First-principles data

gas-phase reaction SiF3(OMe) → SiF3 + OMe
functional: a collision-limit estimate on r2SCAN-D4//PBE0-D3(BJ)
remark: not checked against measurements
log₁₀ of the upper-bound high-pressure-limit rate coefficient in s⁻¹ at 200 °C: -35.2
log₁₀ of the upper-bound high-pressure-limit rate coefficient in s⁻¹ at 300 °C: -25.8
log₁₀ of the upper-bound high-pressure-limit rate coefficient in s⁻¹ at 400 °C: -19.2

gas-phase reaction Nb(NtBu)I3 → Nb(NtBu)I2 + I
functional: a collision-limit estimate on CCSD(T)//PBE0-D3(BJ)
remark: not checked against measurements
log₁₀ of the upper-bound high-pressure-limit rate coefficient in s⁻¹ at 200 °C: -15.7
log₁₀ of the upper-bound high-pressure-limit rate coefficient in s⁻¹ at 300 °C: -9.7
log₁₀ of the upper-bound high-pressure-limit rate coefficient in s⁻¹ at 400 °C: -5.5

the gas-phase reaction [InCl2(SH)]2 → 2 InCl2(SH)
functional: a collision-limit estimate on CCSD(T)//PBE0-D3(BJ)
remark: not checked against measurements
log₁₀ of the upper-bound high-pressure-limit rate coefficient in s⁻¹ at 200 °C: 4.7
log₁₀ of the upper-bound high-pressure-limit rate coefficient in s⁻¹ at 300 °C: 7.4
log₁₀ of the upper-bound high-pressure-limit rate coefficient in s⁻¹ at 400 °C: 9.4

gas-phase reaction CuCl(OH2) → CuCl + H2O
functional: a collision-limit estimate on r2SCAN-D4//PBE0-D3(BJ)
remark: not checked against measurements
log₁₀ of the upper-bound high-pressure-limit rate coefficient in s⁻¹ at 200 °C: 2.1
log₁₀ of the upper-bound high-pressure-limit rate coefficient in s⁻¹ at 300 °C: 4.6
log₁₀ of the upper-bound high-pressure-limit rate coefficient in s⁻¹ at 400 °C: 6.3

gas-phase reaction SnF3Cl → SnF2Cl + F
functional: a collision-limit estimate on PBE0-D3(BJ)
remark: not checked against measurements
log₁₀ of the upper-bound high-pressure-limit rate coefficient in s⁻¹ at 200 °C: -30.0
log₁₀ of the upper-bound high-pressure-limit rate coefficient in s⁻¹ at 300 °C: -21.7
log₁₀ of the upper-bound high-pressure-limit rate coefficient in s⁻¹ at 400 °C: -15.8

gas-phase reaction MgFCl → MgCl + F
functional: a collision-limit estimate on PBE0-D3(BJ)
remark: not checked against measurements
log₁₀ of the upper-bound high-pressure-limit rate coefficient in s⁻¹ at 200 °C: -44.4
log₁₀ of the upper-bound high-pressure-limit rate coefficient in s⁻¹ at 300 °C: -33.8
log₁₀ of the upper-bound high-pressure-limit rate coefficient in s⁻¹ at 400 °C: -26.3

the gas-phase reaction Te(NHMe)2 → Te(NHMe) + NHMe
functional: a collision-limit estimate on CCSD(T)//PBE0-D3(BJ)
remark: not checked against measurements
log₁₀ of the upper-bound high-pressure-limit rate coefficient in s⁻¹ at 200 °C: -3.4
log₁₀ of the upper-bound high-pressure-limit rate coefficient in s⁻¹ at 300 °C: 0.5
log₁₀ of the upper-bound high-pressure-limit rate coefficient in s⁻¹ at 400 °C: 3.2

gas-phase reaction GaHMe2 → GaMe2 + H
functional: a collision-limit estimate on ωB97M-V//PBE0-D3(BJ)
remark: not checked against measurements
log₁₀ of the upper-bound high-pressure-limit rate coefficient in s⁻¹ at 200 °C: -20.6
log₁₀ of the upper-bound high-pressure-limit rate coefficient in s⁻¹ at 300 °C: -14.1
log₁₀ of the upper-bound high-pressure-limit rate coefficient in s⁻¹ at 400 °C: -9.5

gas-phase reaction Y(OAc)3 → Y(OAc)2 + OAc
functional: a collision-limit estimate on PBE0-D3(BJ)
remark: not checked against measurements; the functionals disagree widely
log₁₀ of the upper-bound high-pressure-limit rate coefficient in s⁻¹ at 200 °C: -43.3
log₁₀ of the upper-bound high-pressure-limit rate coefficient in s⁻¹ at 300 °C: -32.3
log₁₀ of the upper-bound high-pressure-limit rate coefficient in s⁻¹ at 400 °C: -24.5

gas-phase reaction TiF → Ti + F
functional: a collision-limit estimate on PBE0-D3(BJ)
remark: not checked against measurements; a ground state's spin is unsure
log₁₀ of the upper-bound high-pressure-limit rate coefficient in s⁻¹ at 200 °C: -49.8
log₁₀ of the upper-bound high-pressure-limit rate coefficient in s⁻¹ at 300 °C: -38.4
log₁₀ of the upper-bound high-pressure-limit rate coefficient in s⁻¹ at 400 °C: -30.4

gas-phase reaction TeH(OSiMe3) → TeH + OSiMe3
functional: a collision-limit estimate on CCSD(T)//PBE0-D3(BJ)
remark: not checked against measurements; spin-orbit coupling is treated only roughly
log₁₀ of the upper-bound high-pressure-limit rate coefficient in s⁻¹ at 200 °C: -11.7
log₁₀ of the upper-bound high-pressure-limit rate coefficient in s⁻¹ at 300 °C: -6.6
log₁₀ of the upper-bound high-pressure-limit rate coefficient in s⁻¹ at 400 °C: -3.0

gas-phase reaction GeMeCl3 → GeCl3 + Me
functional: a collision-limit estimate on ωB97M-V//PBE0-D3(BJ)
remark: not checked against measurements
log₁₀ of the upper-bound high-pressure-limit rate coefficient in s⁻¹ at 200 °C: -17.7
log₁₀ of the upper-bound high-pressure-limit rate coefficient in s⁻¹ at 300 °C: -11.4
log₁₀ of the upper-bound high-pressure-limit rate coefficient in s⁻¹ at 400 °C: -7.0

the gas-phase reaction SnMe3I → SnMe2I + Me
functional: a collision-limit estimate on ωB97M-V//PBE0-D3(BJ)
remark: not checked against measurements
log₁₀ of the upper-bound high-pressure-limit rate coefficient in s⁻¹ at 200 °C: -12.8
log₁₀ of the upper-bound high-pressure-limit rate coefficient in s⁻¹ at 300 °C: -7.3
log₁₀ of the upper-bound high-pressure-limit rate coefficient in s⁻¹ at 400 °C: -3.5

gas-phase reaction POCl3 → PCl3 + O
functional: a collision-limit estimate on PBE0-D3(BJ)
remark: not checked against measurements
log₁₀ of the upper-bound high-pressure-limit rate coefficient in s⁻¹ at 200 °C: -37.8
log₁₀ of the upper-bound high-pressure-limit rate coefficient in s⁻¹ at 300 °C: -28.1
log₁₀ of the upper-bound high-pressure-limit rate coefficient in s⁻¹ at 400 °C: -21.3

gas-phase reaction AlCl(NMe2)2 → Al(NMe2)2 + Cl
functional: a collision-limit estimate on ωB97M(2)//PBE0-D3(BJ)
remark: not checked against measurements
log₁₀ of the upper-bound high-pressure-limit rate coefficient in s⁻¹ at 200 °C: -39.0
log₁₀ of the upper-bound high-pressure-limit rate coefficient in s⁻¹ at 300 °C: -29.3
log₁₀ of the upper-bound high-pressure-limit rate coefficient in s⁻¹ at 400 °C: -22.4

gas-phase reaction GaCl3(AsH3) → GaCl3 + AsH3
functional: a collision-limit estimate on ωB97M-V//PBE0-D3(BJ)
remark: not checked against measurements
log₁₀ of the upper-bound high-pressure-limit rate coefficient in s⁻¹ at 200 °C: 11.6
log₁₀ of the upper-bound high-pressure-limit rate coefficient in s⁻¹ at 300 °C: 12.5

gas-phase reaction In(allyl) → In + allyl
functional: a collision-limit estimate on ωB97M-V//PBE0-D3(BJ)
remark: not checked against measurements; spin-orbit coupling is treated only roughly
log₁₀ of the upper-bound high-pressure-limit rate coefficient in s⁻¹ at 200 °C: -4.1
log₁₀ of the upper-bound high-pressure-limit rate coefficient in s⁻¹ at 300 °C: -0.6
log₁₀ of the upper-bound high-pressure-limit rate coefficient in s⁻¹ at 400 °C: 1.8

gas-phase reaction SbCl2I → SbCl2 + I
functional: a collision-limit estimate on r2SCAN-D4//PBE0-D3(BJ)
remark: not checked against measurements
log₁₀ of the upper-bound high-pressure-limit rate coefficient in s⁻¹ at 200 °C: -6.9
log₁₀ of the upper-bound high-pressure-limit rate coefficient in s⁻¹ at 300 °C: -2.9
log₁₀ of the upper-bound high-pressure-limit rate coefficient in s⁻¹ at 400 °C: 0.0

gas-phase reaction Ru(C5Me5)2 → Ru(C5Me5) + C5Me5
functional: a collision-limit estimate on r2SCAN-D4//PBE0-D3(BJ)
remark: not checked against measurements
log₁₀ of the upper-bound high-pressure-limit rate coefficient in s⁻¹ at 200 °C: -37.9
log₁₀ of the upper-bound high-pressure-limit rate coefficient in s⁻¹ at 300 °C: -27.1
log₁₀ of the upper-bound high-pressure-limit rate coefficient in s⁻¹ at 400 °C: -19.6

gas-phase reaction SeH(SiMe3) → SeH + SiMe3
functional: a collision-limit estimate on r2SCAN-D4//PBE0-D3(BJ)
remark: not checked against measurements
log₁₀ of the upper-bound high-pressure-limit rate coefficient in s⁻¹ at 200 °C: -19.4
log₁₀ of the upper-bound high-pressure-limit rate coefficient in s⁻¹ at 300 °C: -13.0
log₁₀ of the upper-bound high-pressure-limit rate coefficient in s⁻¹ at 400 °C: -8.6

gas-phase reaction ZrHCl3 → ZrCl3 + H
functional: a collision-limit estimate on PBE0-D3(BJ)
remark: not checked against measurements
log₁₀ of the upper-bound high-pressure-limit rate coefficient in s⁻¹ at 200 °C: -14.2
log₁₀ of the upper-bound high-pressure-limit rate coefficient in s⁻¹ at 300 °C: -8.9
log₁₀ of the upper-bound high-pressure-limit rate coefficient in s⁻¹ at 400 °C: -5.2

gas-phase reaction BH3 → BH2 + H
functional: a collision-limit estimate on r2SCAN-D4//PBE0-D3(BJ)
remark: not checked against measurements
log₁₀ of the upper-bound high-pressure-limit rate coefficient in s⁻¹ at 200 °C: -29.5
log₁₀ of the upper-bound high-pressure-limit rate coefficient in s⁻¹ at 300 °C: -21.4
log₁₀ of the upper-bound high-pressure-limit rate coefficient in s⁻¹ at 400 °C: -15.7

gas-phase reaction ZrMe2 → ZrMe + Me
functional: a collision-limit estimate on ωB97M-V//PBE0-D3(BJ)
remark: not checked against measurements; spin-contaminated; a ground state's spin is unsure
log₁₀ of the upper-bound high-pressure-limit rate coefficient in s⁻¹ at 200 °C: -15.0
log₁₀ of the upper-bound high-pressure-limit rate coefficient in s⁻¹ at 300 °C: -9.4
log₁₀ of the upper-bound high-pressure-limit rate coefficient in s⁻¹ at 400 °C: -5.5

the gas-phase reaction TiCl3(NMe2) → TiCl2(NMe2) + Cl
functional: a collision-limit estimate on ωB97M(2)//PBE0-D3(BJ)
remark: not checked against measurements
log₁₀ of the upper-bound high-pressure-limit rate coefficient in s⁻¹ at 200 °C: -28.1
log₁₀ of the upper-bound high-pressure-limit rate coefficient in s⁻¹ at 300 °C: -20.3
log₁₀ of the upper-bound high-pressure-limit rate coefficient in s⁻¹ at 400 °C: -14.8

gas-phase reaction Co(acac)(cod) → Co(cod) + acac, acac: acetylacetonato, cod: 1,5-cyclooctadiene
functional: a collision-limit estimate on ωB97M-V//PBE0-D3(BJ)
remark: not checked against measurements; a ground state's spin is unsure; spin-contaminated
log₁₀ of the upper-bound high-pressure-limit rate coefficient in s⁻¹ at 200 °C: -27.3
log₁₀ of the upper-bound high-pressure-limit rate coefficient in s⁻¹ at 300 °C: -19.0
log₁₀ of the upper-bound high-pressure-limit rate coefficient in s⁻¹ at 400 °C: -13.2

gas-phase reaction Pd(dmamp)2 → Pd(dmamp) + dmamp, dmamp: 1-dimethylamino-2-methyl-2-propoxo
functional: a collision-limit estimate on ωB97M(2)//PBE0-D3(BJ)
remark: not checked against measurements; far from the other functionals
log₁₀ of the upper-bound high-pressure-limit rate coefficient in s⁻¹ at 200 °C: -25.4
log₁₀ of the upper-bound high-pressure-limit rate coefficient in s⁻¹ at 300 °C: -17.0
log₁₀ of the upper-bound high-pressure-limit rate coefficient in s⁻¹ at 400 °C: -11.0

the gas-phase reaction Fe(acac)2 → Fe(acac) + acac, acac: acetylacetonato
functional: a collision-limit estimate on PBE0-D3(BJ)
remark: not checked against measurements; a ground state's spin is unsure
log₁₀ of the upper-bound high-pressure-limit rate coefficient in s⁻¹ at 200 °C: -32.9
log₁₀ of the upper-bound high-pressure-limit rate coefficient in s⁻¹ at 300 °C: -23.6
log₁₀ of the upper-bound high-pressure-limit rate coefficient in s⁻¹ at 400 °C: -17.0

gas-phase reaction CrO2H2 → CrO2H + H
functional: a collision-limit estimate on ωB97M-V//PBE0-D3(BJ)
remark: not checked against measurements
log₁₀ of the upper-bound high-pressure-limit rate coefficient in s⁻¹ at 200 °C: -5.9
log₁₀ of the upper-bound high-pressure-limit rate coefficient in s⁻¹ at 300 °C: -1.9
log₁₀ of the upper-bound high-pressure-limit rate coefficient in s⁻¹ at 400 °C: 0.9

gas-phase reaction Rh(MeCp)(cod) → Rh(cod) + MeCp, cod: 1,5-cyclooctadiene
functional: a collision-limit estimate on PBE0-D3(BJ)
remark: not checked against measurements
log₁₀ of the upper-bound high-pressure-limit rate coefficient in s⁻¹ at 200 °C: -20.2
log₁₀ of the upper-bound high-pressure-limit rate coefficient in s⁻¹ at 300 °C: -13.0
log₁₀ of the upper-bound high-pressure-limit rate coefficient in s⁻¹ at 400 °C: -7.9

gas-phase reaction BH2F → BH2 + F
functional: a collision-limit estimate on r2SCAN-D4//PBE0-D3(BJ)
remark: not checked against measurements
log₁₀ of the upper-bound high-pressure-limit rate coefficient in s⁻¹ at 200 °C: -59.4
log₁₀ of the upper-bound high-pressure-limit rate coefficient in s⁻¹ at 300 °C: -46.0
log₁₀ of the upper-bound high-pressure-limit rate coefficient in s⁻¹ at 400 °C: -36.6

gas-phase reaction [Ga(vinyl)Cl2]2 → 2 Ga(vinyl)Cl2
functional: a collision-limit estimate on CCSD(T)//PBE0-D3(BJ)
remark: not checked against measurements
log₁₀ of the upper-bound high-pressure-limit rate coefficient in s⁻¹ at 200 °C: 9.1
log₁₀ of the upper-bound high-pressure-limit rate coefficient in s⁻¹ at 300 °C: 10.9
log₁₀ of the upper-bound high-pressure-limit rate coefficient in s⁻¹ at 400 °C: 12.2

gas-phase reaction NbCl4I → NbCl4 + I
functional: a collision-limit estimate on PBE0-D3(BJ)
remark: not checked against measurements
log₁₀ of the upper-bound high-pressure-limit rate coefficient in s⁻¹ at 200 °C: 1.0
log₁₀ of the upper-bound high-pressure-limit rate coefficient in s⁻¹ at 300 °C: 3.7
log₁₀ of the upper-bound high-pressure-limit rate coefficient in s⁻¹ at 400 °C: 5.6